DFT results

the gas-phase dissociation NHCl⁻ → NH⁻ + Cl by ωB97M-V//ωB97X-D3(BJ) (remark: not checked against measurements) → dissociation energy at 0 K 3.61 eV
amorphous InGaZnO4, O atom (bonded to 2 In, 1 Ga and 1 Zn; 3.25 Å from the defect) at interstitial H (charge +1; as a hydroxyl; nearest metals Ga at 2.5 Å, Zn at 2.5 Å, Zn at 2.7 Å, Ga at 2.7 Å and Ga at 2.8 Å) by r²SCAN (remark: such values missed their lab check; a learned potential made the glass; includes a lasting rearrangement of the glass) → quadrupole coupling C_Q of ¹⁷O -2.36 MHz, field-gradient asymmetry η 0.81
Si(100)-(2×1), with one H on each dimer atom, O atom (in CH3O2; bonded to C, and to Si of the surface) of reacted HCOOH (turned into CH3O2 (with H from the slab, on Si)), coverage 0.85 per nm² by r2SCAN ΔSCF on r2SCAN+rVV10 geometries (remark: not checked against measurements; other products may be lower) → core-level O 1s binding-energy shift (relative to O bonded to C in gaseous HCOOH) -2.39 eV, initial-state part of the O 1s shift (relative to O bonded to C in gaseous HCOOH) 0.30 eV, final-state (screening) part of the O 1s shift (relative to O bonded to C in gaseous HCOOH) -2.69 eV
F adsorbed on clean W(110), coverage 14.2 nm⁻², surface unit cell of 0.85 nm² by r2SCAN+rVV10 (remark: from a provisional projection) → mean ICOHP of the intact back bonds to W before the modification (surface W bonded to 2 F of the added atoms) -2.60 eV, mean ICOHP of the intact back bonds to W after the modification (surface W bonded to 2 F of the added atoms) -2.46 eV